Calculated properties

Within rev-vdW-DF2, the loss of one H atom from adsorbed C2H5 to the Mo(111) surface, leaving CH3CH* and H* is found to have a C-H distance in the transition state (breaking bond) of 1.74 Å, a magnitude of the transition state's imaginary frequency (rigid slab) of 655 cm-1, a net Bader charge on the adsorbate in the transition state of -0.78 e and a zero-point correction to the forward barrier of -0.13 eV.

the decomposition step of surface-bound cyclic CH(O)CHCHCHCH to cyclic CCHCH(O)CHCH plus adsorbed H on Ru(10-11) was studied in rev-vdW-DF2, where its C-H distance in the transition state (breaking bond) equals 1.63 Å, its magnitude of the transition state's imaginary frequency (rigid slab) equals 857 cm-1, its net Bader charge on the adsorbate in the transition state equals -1.00 e and its zero-point correction to the forward barrier equals -0.18 eV.

the loss of one H atom from adsorbed CH3CCHC to the Rh(111) surface, leaving CH2CCHC* and H* was studied in rev-vdW-DF2, where its C-H distance in the transition state (breaking bond) equals 1.52 Å, its magnitude of the transition state's imaginary frequency (rigid slab) equals 846 cm-1, its net Bader charge on the adsorbate in the transition state equals -0.44 e and its zero-point correction to the forward barrier equals -0.13 eV.

Within rev-vdW-DF2, the reaction IrCp(CO)2* → Ir(cyclo[CCHCHCHCH])(CO)2* + H* on Ir(211) (remark: it probably has a faster way to split) is found to have a C-H distance in the transition state (breaking bond) of 1.58 Å, a magnitude of the transition state's imaginary frequency (rigid slab) of 820 cm-1, a net Bader charge on the adsorbate in the transition state of -0.17 e and a zero-point correction to the forward barrier of -0.14 eV.